SevenNet-0 (machine-learned potential) gives a (001) slab of Al₂Ge₂O₇ (space group C2/c, #15) (13.7 Å film) a surface energy of 1.1 J/m2.